low quartz (SiO2), complex of a Hf substitutional on Si and a N substitutional on O, charge +1, spin 1, about C1 symmetry, nucleus: O with 1 Si at 1.61 Å and 1 Hf at 1.88 Å, 2.86 Å from the atom with the most spin by DD-PBE0 on HSE06 geometries => ¹⁷O isotropic hyperfine coupling constant -2.01 MHz, anisotropic ¹⁷O hyperfine coupling constant b (A∥ = a + 2b) -1.38 MHz, C_Q(¹⁷O) -2.77 MHz, spin density integrated over the atom's Voronoi cell 0.013 electrons
monoclinic HfO2, complex of an Al substitutional on Hf and an Al substitutional on Hf, charge -1, spin 1/2, about C1 symmetry, nucleus: O with 1 Al at 1.85 Å and 2 Hf at 2.17 to 2.20 Å, 2.38 Å from the atom with the most spin by PBEsol on HSE06 geometries (remark: this charge is never the stable one) => ¹⁷O isotropic hyperfine coupling constant -32.8 MHz, anisotropic ¹⁷O hyperfine coupling constant b (A∥ = a + 2b) -39.3 MHz, C_Q(¹⁷O) -2.82 MHz, spin density integrated over the atom's Voronoi cell 0.251 electrons